Compound  Symmetry  Case  Functional  Remark  Result
TiSi₂ (Strukturbericht C54), (113) twin boundary, Zn on Ti site  -  Ti-site substitution at a distance of 1.2 Å from the boundary plane, 0.72 nm² per solute atom, lattice parameters ordered a < b < c  r2SCAN meta-GGA  not checked against measurements  ΔE_seg from a substitutional site in bulk TiSi₂ (negative = attractive) -1.73 eV
a-GaZnO (Ga:Zn = 2:1)  -  O atom (bonded to 2 Ga and 1 Zn; 3.53 Å from the defect) at an O vacancy holding one H (charge +1; as H on metal; the missing O was bonded to 2 Ga and 1 Zn; nearest metals Ga at 2.1 Å, Zn at 2.4 Å, Ga at 2.5 Å, Ga at 2.6 Å and Zn at 3.2 Å)  HSE06 on r2SCAN geometries  such values missed their lab check; a learned potential made the glass  ¹⁷O quadrupolar coupling constant C_Q 6.79 MHz
amorphous oxide with a metal composition of In:Ga:Zn = 1:4:1  -  H atom (of a hydroxyl; nearest O at 0.964 and 2.33 Å; its O has Ga at 1.87 Å (which has 5 O), Ga at 1.98 Å (5 O)) at interstitial H (charge +1; as a hydroxyl; nearest metals Ga at 2.5 Å, Ga at 2.5 Å, Ga at 2.8 Å, Ga at 2.8 Å and In at 3.0 Å)  HSE06 on r2SCAN geometries  such values missed their lab check, which had only other elements; a learned potential made the glass  C_Q(²H) 0.305 MHz; asymmetry parameter η of the electric field gradient tensor 0.04
hydroxyl-covered monoclinic ZrO₂(1̄11) with a bridging OH density of 4.5 × 10¹⁴ cm⁻²  -  O atom (bonded to C and Si) of intact adsorbed Si(OEt)4, θ = 0.75 nm⁻²  r2SCAN ΔSCF on r2SCAN+rVV10 geometries  its lab check passed, but had no case like this; a bond of the surface opens  BE(O 1s) relative to E_vac of the surface prior to adsorption (single-line experimental calibration) 536.78 eV; ΔBE(O 1s) vs. the substrate peak 2.12 eV; initial-state O 1s chemical shift referenced to the substrate signal 0.62 eV; relaxation contribution to the O 1s chemical shift with respect to the substrate peak 1.50 eV
alpha-cristobalite SiO₂ (101) surface carrying 4.9 × 10¹⁴ single silanols/cm²  -  band of the Si-O stretch of OH bonded to Si (mixed with the bend of OH bonded to Si; motion of the slab's own bonds; 8 modes per cell) at the reacting site before the step O-H* + SiMe3Cl → O-SiMe2Cl* + CH4, 1.6 nm² per periodic cell  r2SCAN+rVV10  such values missed their lab check in r2SCAN+rVV10  intensity-weighted centroid of the harmonic frequencies 919 1/cm; harmonic vibrational frequency upon H-to-D isotopic substitution 872 1/cm
bare α-Al2O3(0001)  -  surface Al atom (bonded to 3 O and H; 0.4 Å above the adsorbate-free surface's top heavy atom) beside intact adsorbed SiH3Cl, coverage 0.73 per nm²  r2SCAN ΔSCF on r2SCAN+rVV10 geometries  its lab check passed, but had no case like this; partly dissociated, with a bond stretched by over 18%; its calibration, in a metal, may not carry over; at best metastable, as a reacted form is lower; a bond of the surface opens  BE(Al 2p3/2) relative to E_vac of the surface prior to adsorption (single-line experimental calibration) 79.07 eV
amorphous oxide with a metal composition of In:Ga:Zn = 1:3:6  -  Zn atom (bonded to 4 O at 1.85 to 2.11 Å), no defects, quench #6  r2SCAN with semicore states  such values missed their lab check; a learned potential made the glass; the sign means little, as η is near 1  electric quadrupole interaction constant C_Q(⁶⁷Zn) -27.4 MHz
otherwise H-passivated Si(001)-(2×1) surface  -  band of the Si-Si stretch of SiH2 bonded to two Si (mixed with the Si-Si stretch of SiH3 bonded to Si; one mode per cell) at the reacting site after the step Si2H6(g) → Si2H5* + H* (at the two atoms of one dimer (bare Si and bare Si)), 2.4 nm² per periodic cell  rev-vdW-DF2  the product may have lower forms  harmonic frequency 457 1/cm
wurtzite Al₀.₆₇Sc₀.₃₃N(0001) film sandwiched between two Pt(111) electrodes under short-circuit boundary conditions  -  8 cation planes thick, ordered alloy with zigzag chains of the rarer cation, fcc Pt strained to fit the film, abrupt single-domain model, polarized from bottom to top, with one added H atom in the layer of cation plane 5 from the bottom, one per 55 Å², neutral cell, planes counted from the interface that the polarization points away from  r2SCAN+rVV10  not checked against measurements  Fermi-level density of states of cation layer 7 0.0083 per eV per cation; Fermi-level density of states of cation layer 8 0.018 per eV per cation
a bilayer of GaSe-type Ga2SSe (S-Ga-Ga-Se from the bottom) on HfS2 sliding from AbC AccA to AbC BaaB stacking  -  sites lettered from the bottom, anions in capitals, strained to a common lattice  HSE06-D3(BJ) on r2SCAN+rVV10 geometries  not checked against measurements  change in the electrostatic potential offset (upper vacuum plateau minus lower) -24.1 mV; out-of-plane 2D switchable polarisation (magnitude of ΔP_z/2) 0.107 pC/m
aqueous conversion of [Ce(C2H3O2)3(H2O)4] (distorted tricapped trigonal prismatic, doublet, ligand bound by 5 carboxyl O) to [Ce(C2H3O2)3(H2O)5] (square antiprismatic, doublet, ligand bound by 3 carboxyl O)  -  balanced by liquid water; ligand, in any protonation state: acetate  PBE0-D3(BJ)/SMD//B3LYP-D4 with no outer waters  not checked against measurements  change in standard Gibbs free energy at 25 °C 2.4 kJ/mol
ZnEt2 adsorbed on bare 4H-SiC(11-20)  -  molecularly adsorbed at 0.93 per nm²  rev-vdW-DF2//r2SCAN+rVV10  the same calculation in r2SCAN+rVV10 missed its lab check; at best metastable, as a reacted form is lower in r2SCAN+rVV10  adsorption energy, negative when adsorption is favourable -2.56 eV
a-InZnO (In:Zn = 2:1)  -  13 non-hydroxyl O atoms (those within 4 Å of the defect) at interstitial H (charge +1; as a hydroxyl; nearest metals In at 2.7 Å, In at 2.8 Å, Zn at 2.8 Å, In at 2.9 Å and In at 3.1 Å)  r2SCAN meta-GGA  not checked against measurements; a learned potential made the glass; without the cell's charged background, about 0.2 eV higher per unit of positive charge  mean initial-state chemical shift in O 1s binding energy with respect to the same sites in the defect-free host 0.08 eV
C  Fd-3m  B on C's site next to interstitial H, net spin 0 μB at charge 0 and 1 μB at charge -1  HSE06 hybrid DFT  the pair isn't bound at some charges; one vibration describes it poorly; from an extrapolated curve; such values missed their lab check  S (q = -1, from the q = 0 geometry) 22
glassy SrTiO₃  -  reaction Sr-O + H2 → Sr-H + H-O of one molecule with one Sr-O bond, for cleavage of one typical Sr–O bond of length 2.59 Å, Sr center bound to 7 O, departing O bound to 1 Ti and 3 Sr, angles at O of 89°, 97° and 110° to the bond  r2SCAN on r2SCAN+rVV10 geometries  not checked against measurements; a learned potential made the glass; other bonds change too; the search is unsure in glasses with a metal  relative energy ΔE of the reactant complex (free gas + empty glass = 0) 0.58 eV
PdSi  Pnma  free-standing 0.97 nm diameter [100] nanowire, wire stoichiometry Pd₁₄Si₁₄, 28 atoms in the 1D unit cell  RPBE on rescaled r2SCAN geometries  this method missed its lab check on elements' work functions; partly reconstructed from the ideal cut  Φ 4.55 eV